Calculated properties

compound & space group & system & method & result \\
\hline
Ta3Cr2 & I4/mmm & +3.6% biaxial strain in the (001) plane, other dimensions held & PET-OMat-S (machine-learned potential) & E(ε) − E(0) 56.09 meV/atom; mean in-plane stress (negative in compression) 14.97 GPa \\
Ag4SnSiS2Te4 & Cm, monoclinic & ε_[010] = +1.2%, uniaxial & PBEsol & E(ε) − E(0) 0.382 meV/atom; stress along the uniaxial loading direction (positive for tension) 0.412 GPa \\
ScBr2I & C2/m, monoclinic & under biaxial strain of +2.4% in the (001) plane & PET-MAD-S 1.6+D3(BJ) (machine-learned potential) & E(ε) − E(0) 5.464 meV/atom; mean in-plane stress (negative in compression) 1.052 GPa \\
AgHg2GaTe4 & I-42m & -2.25% biaxial strain in the (001) plane & PET-OMat-S (machine-learned potential) & E(ε) − E(0) 4.294 meV/atom; mean in-plane stress (negative in compression) -0.913 GPa \\